DFT results

* TaMoS<sub>3</sub>Se [Cm, monoclinic], two-dimensional crystal, 1 ML: r²SCAN+D3(BJ) mean density of states in a window of roughly ±0.2 eV centred on E<sub>F</sub> 0.473 states/eV per atom